Calculated properties

Formula  Method  Remark  log10 of the reverse rate constant in s⁻¹ at 300 °C, per site at unit coverages
loss of SiI from cyclo[CH(SiI)CHCHCHCH](a) to give Cp(a) + SiI(a) on tetragonal-phase MoSi2 (Si-terminated (112) surface)  harmonic transition-state theory on RPBE//rev-vdW-DF2  the surface itself rearranges; a lower minimum than the products' lies just after the saddle  7.5
the reaction SiH2I2* → SiH2I* + I* on Mo(110)  harmonic transition-state theory on rev-vdW-DF2  this method missed its lab check on barriers; it probably has a faster way to split; no saddle, as the path falls straight to the products; a reactant or product has no intact minimum; further bonds break past the saddle  9.1